{"compound": "CsNaTe", "space_group": "#129", "method": "r²SCAN+rVV10", "shortest Na–Te distance [Å]": 3.14, "shortest Cs–Te distance [Å]": 3.87}
{"compound": "Rb2NaRhF6", "space_group": "Fm-3m", "method": "r2SCAN meta-GGA", "shortest Rh–F distance [Å]": 1.99, "shortest Na–F distance [Å]": 2.25, "shortest Rb–F distance [Å]": 3.00}
{"compound": "cubic Sr2MgWO6", "method": "r2SCAN meta-GGA", "shortest W–O distance [Å]": 1.91, "shortest Mg–O distance [Å]": 2.04, "shortest Sr–O distance [Å]": 2.80}
{"compound": "Na2BeGeCl6", "space_group": "#146", "method": "r²SCAN+rVV10", "shortest Be–Cl distance [Å]": 1.93, "shortest Ge–Cl distance [Å]": 2.36, "shortest Na–Cl distance [Å]": 2.76}
{"compound": "Rb6Si2O7", "space_group": "P21/c", "method": "r2SCAN meta-GGA", "shortest Si–O distance [Å]": 1.63, "shortest Rb–O distance [Å]": 2.79}
{"compound": "LiAg3O2", "space_group": "#72", "method": "r2SCAN meta-GGA", "shortest Li–O distance [Å]": 2.02, "shortest Ag–O distance [Å]": 2.13}
{"compound": "ordered Cd0.8Zn0.2Se", "space_group": "#160", "method": "r²SCAN+rVV10", "shortest Zn–Se distance [Å]": 2.44, "shortest Cd–Se distance [Å]": 2.62}
{"compound": "MgMn(CO3)2", "space_group": "#148", "method": "r²SCAN+U", "shortest C–O distance [Å]": 1.29, "shortest Mg–O distance [Å]": 2.09, "shortest Mn–O distance [Å]": 2.21}